DFT results

| Formula | Case | Theory | Remark | Enthalpy of mixing from the two-dimensional end members HfSe$_2$ and HfTe$_2$ of the same structure type [meV per atom] |
|---|---|---|---|---|
| HfTeSe | sheet | hybrid DFT (HSE06) | doubtful: it includes the strain energy of another functional's geometry | 9.382 |